Computed values

Q: What does RPBE give for tetragonal Hf4N5 (I4/m) (remark: −2.16 eV on another face)?
A: The Cl adsorption energy (RPBE) is -1.77 eV.

Q: What does RPBE give for rhombohedral Co4Ge3Si (R3) (slab: large)?
A: The Cl adsorption energy (RPBE) is -0.50 eV, the DFT-RPBE OH adsorption energy is -0.31 eV and the RPBE-calculated ΔE_ads(Cl) − ΔE_ads(OH) is -0.19 eV.

Task: estimate the RPBE result for tetragonal AgMg8Cd7Te16 (P-4) (slab: large).
Answer: Cl adsorption energy (RPBE) -0.46 eV

Task: estimate the RPBE result for the (001) surface of monoclinic Co5Ga4Bi2 (C2/m) (slab: large).
Answer: Cl adsorption energy (RPBE) -0.01 eV

Task: estimate the RPBE result for ZnSc11N12 (Cmmm) (slab: large) (remark: +0.11 eV on another face).
Answer: Cl adsorption energy (RPBE) -0.18 eV

Q: What does RPBE give for the (100) surface of cubic CuNi2O4 (Fd-3m)?
A: The Cl adsorption energy (RPBE) is -0.19 eV.